Calculated properties

In the lab, ZrB (face-centred cubic, Fm-3m) shows a superconducting temperature of 3.3 K. isotropic Eliashberg theory in PBEsol predicts that zirconium monoboride (space group #166) has a superconducting critical temperature T_c from the isotropic Eliashberg equations of 0.0 K.